Computed values

## NiTe2 (space group Pnnm)
r2SCAN, from the Fermi surface results
mean plasma energy ħω_p: 4.36 eV